Computed values

Task: estimate the LDA result for RuIr3 (space group R-3m).
Answer: density of states within about 0.2 eV of the Fermi energy 0.927 states/eV per atom and mean Fermi velocity ⟨v_F⟩ 6.448 10⁵ m/s

Task: estimate the PBEsol result for the YMoO3 (100) surface (space group Pnma) (8.8 Å film) (remark: not the ground state; doubtful: the cells may be in different spin or electronic states, so their differences needn't come from the stated change).
Answer: density of states within about 0.2 eV of the Fermi energy 0.313 states/eV per atom, spin polarization near the Fermi level 35.08 % and maximum spin magnetic moment on a single atom 0.842 μB